| Compound | Space group | Theory | Computed lowest direct bandgap [eV] |
|---|---|---|---|
| SnPt2O6 | C2/m | HSE06+D3 | 3.565 |